{"compound": "CuNa₂S₄Si", "space_group": "#82", "method": "r²SCAN", "EFG tensor eigenvalue Vzz for S [×10²¹ V/m²]": 10.4, "EFG asymmetry parameter η at the S site": 0.55, "unsigned quadrupole coupling constant (QCC) of S [MHz]": 17.5, "highest zero-field quadrupole resonance frequency of the S nuclei [MHz]": 9.16}
{"compound": "InPt₃Sc₂", "space_group": "#164", "method": "r²SCAN", "remark": "metallic, and in good metals electrons carry most of the heat", "ratio of bulk modulus to shear modulus": 4.43, "speed of sound (longitudinal) [km/s]": 3.99, "vt [km/s]": 1.66, "mean acoustic wave velocity [km/s]": 1.88, "ΘD [K]": 215, "κL,min [W/(m K)]": 0.60}
{"compound": "AgBr₁₂Pb₅", "space_group": "#12", "method": "r²SCAN+rVV10", "hole mass 4° off the a-axis [m_0]": 6.6, "b-axis hole effective mass [m_0]": 12, "hole effective mass at 4° from the normal to the ab plane [m_0]": 24}
{"compound": "InI (indium monoiodide)", "space_group": "#63", "method": "HSE", "theoretical Eg (direct) [eV]": 1.61, "theoretical Eg (with SOC) [eV]": 1.37, "theoretical direct band gap with SOC [eV]": 1.53}
{"compound": "Ni₂PtRh₃", "space_group": "#12", "method": "r²SCAN", "saturation magnetization [T]": 0.63, "degree of spin polarisation at the Fermi energy [%]": -22}
{"compound": "La₂MgSc", "space_group": "#99", "method": "r²SCAN", "E_f [eV atom⁻¹]": -0.01}
{"compound": "Ag2HgGeTe2Se2", "space_group": "Fmm2", "method": "r²SCAN+rVV10", "density [g/cm3]": 6.49}
{"compound": "CaMo(BO3)2", "space_group": "C2/c", "method": "r²SCAN+U shifted to the HSE06 gap", "real part of the refractive index at 589 nm with the electric field 4° off the a axis": 1.98, "refractive index along the b axis at 589 nm": 2.01, "refractive index approximately perpendicular to (001) at a wavelength of 589 nm": 2.17}